DFT results

monoclinic hafnium dioxide [P2_1/c, monoclinic], aluminum–aluminum defect pair (Al_{Hf}–Al_{Hf}), charge -1, spin 1/2, about C1 symmetry, nucleus: Hf with 7 O at 2.09 to 2.24 Å, 3.38 Å from the atom with the most spin / HSE06 hybrid DFT (remark: this charge is never the stable one; the isotropic part lacks core polarization) / isotropic ¹⁷⁷Hf hyperfine coupling a: -4.45 MHz / axial ¹⁷⁷Hf hyperfine coupling b (A∥ = a + 2b): -0.18 MHz
hafnium zirconate [Pc, monoclinic], yttrium–titanium defect pair (Y_{Hf}–Ti_{Hf}), polar orthorhombic phase, Hf and Zr in alternate (001) planes, charge 0, spin 1/2, about C1 symmetry, nucleus: Hf with 7 O at 2.09 to 2.21 Å, 2.13 Å from the atom with the most spin / HSE06 hybrid DFT (remark: hardly checked against measurements for such a metal; a lower, rearranged state exists; the isotropic part lacks core polarization) / isotropic ¹⁷⁷Hf hyperfine coupling a: -17.1 MHz / axial ¹⁷⁷Hf hyperfine coupling b (A∥ = a + 2b): -0.52 MHz